{"compound": "*SiHF → *SiH + *F over Ru(0001)", "method": "harmonic transition-state theory on rev-vdW-DF2", "remark": "this method missed its lab check on barriers; a bond is so stretched that an adsorbate may be little more than its pieces; the barrier may be far too high, as the path may not begin at the reactant's lowest pose", "log10 of the forward rate constant in s⁻¹ at 200 °C": -3.3, "log10 of the forward rate constant in s⁻¹ at 300 °C": -0.5, "log10 of the forward rate constant in s⁻¹ at 400 °C": 1.5}
{"compound": "cyclo[CCCCHCHCH]* → CCHCHCHCC* on Rh(211)", "method": "harmonic transition-state theory on RPBE//rev-vdW-DF2", "remark": "the barrier may be too low, as DFT didn't follow the whole path", "log10 of the forward rate constant in s⁻¹ at 200 °C": 5.2, "log10 of the forward rate constant in s⁻¹ at 300 °C": 6.5, "log10 of the forward rate constant in s⁻¹ at 400 °C": 7.4, "decadic logarithm of the backward rate coefficient in s⁻¹ at 300 °C": 4.5}
{"compound": "elementary step *HCl → *Cl + *H on the Si-terminated tetragonal WSi2(112) surface", "method": "harmonic transition-state theory on rev-vdW-DF2", "remark": "this method missed its lab check on barriers", "log10 of the forward rate constant in s⁻¹ at 200 °C": 10.3, "log10 of the forward rate constant in s⁻¹ at 300 °C": 10.5, "log10 of the forward rate constant in s⁻¹ at 400 °C": 10.7, "log10 of the reverse rate coefficient in s⁻¹ per surface site at 300 °C, for unit coverages of the reacting species": -4.3, "log10 of the reaction probability per gas-surface collision at 300 °C": -1.4}
{"compound": "reaction MoI4* + SiI3* → MoI3* + SiI4* on the Si-terminated tetragonal MoSi2(112) surface", "method": "harmonic transition-state theory on r²SCAN+rVV10//rev-vdW-DF2", "remark": "the same calculation in rev-vdW-DF2 missed its lab check on barriers; close to its periodic image, so may depend on the cell's size; only an estimate, as no saddle converged", "base-10 logarithm of the per-site forward rate constant in s⁻¹ at 200 °C and unit coverages": 2.3, "base-10 logarithm of the per-site forward rate constant in s⁻¹ at 300 °C and unit coverages": 4.2, "base-10 logarithm of the per-site forward rate constant in s⁻¹ at 400 °C and unit coverages": 5.5}
{"compound": "bond-scission step SiClN(C(CH3)(NCH(CH3)2))(CH(CH3)2)(ad) → Cl(ad) + SiN(C(CH3)(NCH(CH3)2))(CH(CH3)2)(ad) on the Si-terminated (111) facet of NiSi2", "method": "harmonic transition-state theory on optB88-vdW//rev-vdW-DF2", "remark": "the same calculation in rev-vdW-DF2 missed its lab check on barriers", "log10 of the forward rate constant in s⁻¹ at 200 °C": 6.5, "log10 of the forward rate constant in s⁻¹ at 300 °C": 7.7, "log10 of the forward rate constant in s⁻¹ at 400 °C": 8.4, "log10 of the reverse rate coefficient in s⁻¹ per surface site at 300 °C, for unit coverages of the reacting species": 5.8}
{"compound": "reaction Ir(MeCp)(cod)* + O* → Ir(MeCp)* + cyclo[CH(O)CH2CH2CHCHCH2CH2CH]* on Ir(211)", "system": "cod: 1,5-cyclooctadiene", "method": "harmonic transition-state theory on rev-vdW-DF2", "remark": "this method missed its lab check on barriers; a much lower path may exist", "base-10 logarithm of the per-site forward rate constant in s⁻¹ at 200 °C and unit coverages": -18.1, "base-10 logarithm of the per-site forward rate constant in s⁻¹ at 300 °C and unit coverages": -12.4, "base-10 logarithm of the per-site forward rate constant in s⁻¹ at 400 °C and unit coverages": -8.3, "log10 of the reverse rate coefficient in s⁻¹ per surface site at 300 °C, for unit coverages of the reacting species": -17.0}
{"compound": "the reaction CH2CHC(O)CHCHCCH* → CHCHC(O)CHCHCCH* + H* on Mo(110)", "method": "harmonic transition-state theory on r²SCAN+rVV10//rev-vdW-DF2", "remark": "the same calculation in rev-vdW-DF2 missed its lab check on barriers", "log10 of the forward rate constant in s⁻¹ at 200 °C": 7.4, "log10 of the forward rate constant in s⁻¹ at 300 °C": 8.3, "log10 of the forward rate constant in s⁻¹ at 400 °C": 9.0, "log10 of the reverse rate coefficient in s⁻¹ per surface site at 300 °C, for unit coverages of the reacting species": 1.9, "log10 of the reaction probability per gas-surface collision at 300 °C": 0.0}
{"compound": "reaction cyclo[CH2CH2CH2CH2CH2CH2]* → cyclo[CH2CH2CH2CH2CH2CH]* + H* on Si-terminated TiSi(210) (axes b < c < a)", "method": "harmonic transition-state theory on optB88-vdW//rev-vdW-DF2", "remark": "the same calculation in rev-vdW-DF2 missed its lab check on barriers", "log10 of the forward rate constant in s⁻¹ at 200 °C": 1.5, "log10 of the forward rate constant in s⁻¹ at 300 °C": 3.5, "log10 of the forward rate constant in s⁻¹ at 400 °C": 4.8, "log10 of the reverse rate coefficient in s⁻¹ per surface site at 300 °C, for unit coverages of the reacting species": 7.5, "log10 of the reaction probability per gas-surface collision at 300 °C": -6.5}
{"compound": "*HCO → *CO + *H on the Al/Ir-terminated IrAl(110) facet", "method": "harmonic transition-state theory on RPBE//rev-vdW-DF2", "log10 of the forward rate constant in s⁻¹ at 200 °C": 6.9, "log10 of the forward rate constant in s⁻¹ at 300 °C": 8.0, "log10 of the forward rate constant in s⁻¹ at 400 °C": 8.9, "log10 of the reverse rate coefficient in s⁻¹ per surface site at 300 °C, for unit coverages of the reacting species": -5.4}
{"compound": "ALD surface step Ni(CH3CH(CH2)NC(CH3)NCH(CH3)CH3)* → Ni* + CH3CH(CH2)NC(CH3)NCH(CH3)CH3* on the Al/Ni-terminated NiAl(110) slab", "method": "harmonic transition-state theory on r²SCAN+rVV10//rev-vdW-DF2", "remark": "the same calculation in rev-vdW-DF2 missed its lab check on barriers; the saddle has no imaginary mode on a rigid slab", "log10 of the forward rate constant in s⁻¹ at 200 °C": 6.3, "log10 of the forward rate constant in s⁻¹ at 300 °C": 7.4, "log10 of the forward rate constant in s⁻¹ at 400 °C": 8.1, "log10 of the reverse rate coefficient in s⁻¹ per surface site at 300 °C, for unit coverages of the reacting species": 10.2}
{"compound": "elementary step CH3Br* + * → CH3* + Br* on C54-TiSi2(111) with Si termination", "method": "harmonic transition-state theory on rev-vdW-DF2", "remark": "this method missed its lab check on barriers", "log10 of the forward rate constant in s⁻¹ at 200 °C": 5.4, "log10 of the forward rate constant in s⁻¹ at 300 °C": 6.7, "log10 of the forward rate constant in s⁻¹ at 400 °C": 7.6, "log10 of the reverse rate coefficient in s⁻¹ per surface site at 300 °C, for unit coverages of the reacting species": -3.9, "log10 of the reaction probability per gas-surface collision at 300 °C": -5.3}
{"compound": "the reaction CoCp(CO)* → Co(CO)* + (Cp)* on Si-terminated CoSi2(111)", "method": "harmonic transition-state theory on r²SCAN+rVV10//rev-vdW-DF2", "remark": "the same calculation in rev-vdW-DF2 missed its lab check on barriers", "log10 of the forward rate constant in s⁻¹ at 200 °C": 7.8, "log10 of the forward rate constant in s⁻¹ at 300 °C": 8.8, "log10 of the forward rate constant in s⁻¹ at 400 °C": 9.4, "log10 of the reverse rate coefficient in s⁻¹ per surface site at 300 °C, for unit coverages of the reacting species": 4.2}
{"compound": "reaction Ti(CH3NCH2)(N(CH3)2)* → Ti(N(CH3)2)* + CH3NCH2* on N/Ti-terminated TiN(100)", "method": "harmonic transition-state theory on optB88-vdW//rev-vdW-DF2", "remark": "the same calculation in rev-vdW-DF2 missed its lab check on barriers", "log10 of the forward rate constant in s⁻¹ at 200 °C": -8.2, "log10 of the forward rate constant in s⁻¹ at 300 °C": -4.3, "log10 of the forward rate constant in s⁻¹ at 400 °C": -1.6, "log10 of the reverse rate coefficient in s⁻¹ per surface site at 300 °C, for unit coverages of the reacting species": 12.9}
{"compound": "surface reaction Al(N(CH3)2)(CH3)2(ads) → Al(CH3)2(ads) + N(CH3)2(ads) on the Al termination of Al3Ti(110)", "method": "harmonic transition-state theory on optB88-vdW//rev-vdW-DF2", "remark": "the same calculation in rev-vdW-DF2 missed its lab check on barriers; only an estimate, as no saddle converged; further bonds break past the saddle", "log10 of the forward rate constant in s⁻¹ at 200 °C": 6.4, "log10 of the forward rate constant in s⁻¹ at 300 °C": 7.7, "log10 of the forward rate constant in s⁻¹ at 400 °C": 8.6, "log10 of the reverse rate coefficient in s⁻¹ per surface site at 300 °C, for unit coverages of the reacting species": 6.7, "log10 of the reaction probability per gas-surface collision at 300 °C": 0.0}
{"compound": "decomposition of surface-bound cyclo[CH(SiCl3)CHCHCHCH] to surface cyclopentadienyl and surface SiCl3 on TaSi2(10-12) terminated by Si", "method": "harmonic transition-state theory on r²SCAN+rVV10//rev-vdW-DF2", "remark": "the same calculation in rev-vdW-DF2 missed its lab check on barriers", "log10 of the forward rate constant in s⁻¹ at 200 °C": -5.1, "log10 of the forward rate constant in s⁻¹ at 300 °C": -1.8, "log10 of the forward rate constant in s⁻¹ at 400 °C": 0.5, "log10 of the reverse rate coefficient in s⁻¹ per surface site at 300 °C, for unit coverages of the reacting species": -4.8, "log10 of the reaction probability per gas-surface collision at 300 °C": -8.5}
{"compound": "the reaction BH2OCH(CH2N(CH3)2)(CH3)* → dmap* + BH2* on Ni(111)", "system": "dmap: 1-dimethylamino-2-propoxide", "method": "harmonic transition-state theory on rev-vdW-DF2", "remark": "this method missed its lab check on barriers", "log10 of the forward rate constant in s⁻¹ at 200 °C": 1.3, "log10 of the forward rate constant in s⁻¹ at 300 °C": 3.4, "log10 of the forward rate constant in s⁻¹ at 400 °C": 4.8, "log10 of the reverse rate coefficient in s⁻¹ per surface site at 300 °C, for unit coverages of the reacting species": 6.7, "log10 of the reaction probability per gas-surface collision at 300 °C": 0.0}
{"compound": "the reaction Al(CH3)3Cl* + RuCl(CO)3* → Ru(CH3)Cl(CO)3* + Al(CH3)2Cl* on Al-terminated RuAl(100)", "method": "harmonic transition-state theory on RPBE//rev-vdW-DF2", "remark": "an adsorbate has partly split", "base-10 logarithm of the per-site forward rate constant in s⁻¹ at 200 °C and unit coverages": 0.1, "base-10 logarithm of the per-site forward rate constant in s⁻¹ at 300 °C and unit coverages": 2.4, "base-10 logarithm of the per-site forward rate constant in s⁻¹ at 400 °C and unit coverages": 4.1}
{"compound": "reaction MoHCp2* → MoH(Cp)* + (Cp)* on Si-terminated Mo3Si(110)", "method": "harmonic transition-state theory on optB88-vdW//rev-vdW-DF2", "remark": "the same calculation in rev-vdW-DF2 missed its lab check on barriers", "log10 of the forward rate constant in s⁻¹ at 200 °C": 10.9, "log10 of the forward rate constant in s⁻¹ at 300 °C": 11.2, "log10 of the forward rate constant in s⁻¹ at 400 °C": 11.3, "log10 of the reverse rate coefficient in s⁻¹ per surface site at 300 °C, for unit coverages of the reacting species": -0.1}
{"compound": "RhH(PF3)2* → RhH(PF3)* + PF3* on Si-terminated RhSi(011) (MnP-type, b < a < c)", "method": "harmonic transition-state theory on rev-vdW-DF2", "remark": "this method missed its lab check on barriers", "log10 of the forward rate constant in s⁻¹ at 200 °C": -0.8, "log10 of the forward rate constant in s⁻¹ at 300 °C": 1.6, "log10 of the forward rate constant in s⁻¹ at 400 °C": 3.3, "log10 of the reverse rate coefficient in s⁻¹ per surface site at 300 °C, for unit coverages of the reacting species": 3.7}
{"compound": "*(CH3)3CNH2 → *CH3C(CH2)(CH3)NH2 + *H over Cu(111)", "method": "harmonic transition-state theory on optB88-vdW//rev-vdW-DF2", "remark": "the same calculation in rev-vdW-DF2 missed its lab check on barriers", "log10 of the forward rate constant in s⁻¹ at 200 °C": -2.8, "log10 of the forward rate constant in s⁻¹ at 300 °C": -0.2, "log10 of the forward rate constant in s⁻¹ at 400 °C": 1.7, "log10 of the reverse rate coefficient in s⁻¹ per surface site at 300 °C, for unit coverages of the reacting species": 7.0, "log10 of the reaction probability per gas-surface collision at 300 °C": -9.0}
{"compound": "elementary step CHOH* → CH* + OH* on the Mo/N termination of β-Mo2N(001)", "method": "harmonic transition-state theory on rev-vdW-DF2", "remark": "this method missed its lab check on barriers; the program warned about an electronic state; the saddle has no imaginary mode on a rigid slab", "log10 of the forward rate constant in s⁻¹ at 200 °C": 11.2, "log10 of the forward rate constant in s⁻¹ at 300 °C": 11.5, "log10 of the forward rate constant in s⁻¹ at 400 °C": 11.7}
{"compound": "the reaction AlCpI2* → AlCpI* + I* on Al-terminated θ-CuAl2(001)", "method": "harmonic transition-state theory on rev-vdW-DF2", "remark": "this method missed its lab check on barriers; an adsorbate has partly split", "log10 of the forward rate constant in s⁻¹ at 200 °C": 10.3, "log10 of the forward rate constant in s⁻¹ at 300 °C": 10.6, "log10 of the forward rate constant in s⁻¹ at 400 °C": 10.8}